Computed values

Formula; System; Functional; Remark; Result
β-Si3N4(0001) (NH2: 6.0 nm⁻², NH: 6.0 nm⁻²); "etch step (*N)2(*NH)SiF + HF(g) → (*N)2SiF2···*NH2 (HF adding across the Si-N back bond (to *NH); biaxially strained by +4%), 1.62 nm² cell"; transition-state theory on HSE06-D3(BJ)//r²SCAN+rVV10; "r2SCAN+rVV10 missed its lab check on barriers; a higher saddle may lie on the way"; "log₁₀[k(25 °C)/s⁻¹] for reaction from the adsorbed complex -11.7; log₁₀[k(250 °C)/s⁻¹] for reaction from the adsorbed complex -1.4; log₁₀[k(600 °C)/s⁻¹] for reaction from the adsorbed complex 4.1"
hydroxylated low-cristobalite SiO2(101) with 4.9 non-geminal silanols per nm²; etch step (*CH2)SiF2(CH3) + HF(g) + H2O(g) → *CH3 + H2O(g) + SiF3(CH3)(g) (HF breaking the last Si-C back bond, with H2O as the proton's relay), 1.63 nm² cell; transition-state theory on ωB97M-V//r²SCAN+rVV10; r2SCAN+rVV10 missed its lab check on barriers; "log10 of the rate coefficient in s⁻¹ for crossing the activation barrier from the adsorbed state, 25 °C -21.3; log10 of the rate coefficient in s⁻¹ for crossing the activation barrier from the adsorbed state, 250 °C -7.1; log10 of the rate coefficient in s⁻¹ for crossing the activation barrier from the adsorbed state, 600 °C 0.5"
H-terminated Ge(110) except at the reaction site; "reaction Ga(CH3)2* + H* → GaCH3* + CH4(g) (elimination from an adsorbed fragment; the group's CH3 leaves with the other site's H) at two bonded surface atoms (Ge-Ga(CH3)2 and Ge-H), 1.36 nm² cell"; transition-state theory on r²SCAN+rVV10; not checked against measurements; "base-10 logarithm of the barrier-crossing rate constant in s⁻¹ at 300 °C -2.4; base-10 logarithm of the barrier-crossing rate constant in s⁻¹ at 400 °C -0.1; base-10 logarithm of the barrier-crossing rate constant in s⁻¹ at 500 °C 1.6"